Rb3Na6SbAs2O12 [No. 23] / DFT-PBEsol / energy of mixing from RbNa2SbO4 and RbNa2AsO4 in the I-42m structure 3.154 meV/atom
Rb3Na6Sb2AsO12 [No. 23] / DFT-r2SCAN / energy of mixing from RbNa2SbO4 and RbNa2AsO4 in the I-42m structure 3.263 meV/atom